## BaSrCdP₂ [Cmc2₁], constrained to the BaSrZnP₂ lattice
GGA-PBEsol results
theoretical bandgap: 0.9 eV

## Sn₃GeS₂Se₆ [P3m1], (0001) plane strained biaxially by +1.6%
HSE06+D3(BJ) results
theoretical minimum direct energy gap: 1.219 eV
energy relative to the unstrained structure: 5.277 meV/atom
average in-plane stress (tensile positive): 2.247 GPa

## ordered Cd₀.₇₅Hg₀.₂₅Se [R3m]
HSE results
theoretical bandgap: 0.9 eV

## CoAg₅ [Cmmm], constrained to the PtAg₅ lattice
PET-OMat-S (machine-learned potential) results
remark: without LO-TO splitting
highest Γ-point phonon frequency: 160 cm-1

## TbRu₂B₂ [I4/mmm]
HSE12 results
wavenumber of the lowest-lying optical phonon at the Brillouin zone centre (negative if imaginary): 90.34 cm-1

## MgThBr₆ [P-31m]
r²SCAN+D3(BJ) results
ρ_calc: 4.425 g cm⁻³
mean nearest-neighbour (NN) spacing: 2.717 Å
a-axis lattice constant: 6.750 Å
unit cell dimension c: 6.998 Å
mean bond length at the Br site for 2-fold coordination: 2.773 Å

## LaNi₂Mg [R-3m], constrained to the LaNi₂In lattice
GGA-PBEsol results
remark: doubtful
intraband plasma frequency ωp (E ∥ c): 2.770 eV

## TlHBr [Immm]
WC results
ΔEf: -0.6 eV atom⁻¹